Calculated properties

compound, symmetry, theory, result
Cs2CdTe4, I-42d, r2SCAN+rVV10, density 4.64 g/cm³; energy above competing phases 61 meV/atom; cohesive energy 2.60 eV/atom
monoclinic CsLa2Br4Cl, No. 12, HSE06+D3, energy of formation -2.08 eV per atom